The Cu-S pair (Cu on Ru's site and S on Ru's site) in Ru in P63/mmc (96-site supercell, 4.81 Å apart, on lattice sites 4.27 Å apart, sharing no host neighbours) was studied in RPBE on rescaled r²SCAN geometries (remark: the same calculation in r2SCAN missed its lab check on indium's pairs in Cu and Ag), where its E_bind (> 0 attractive, < 0 repulsive) equals 0.037 eV.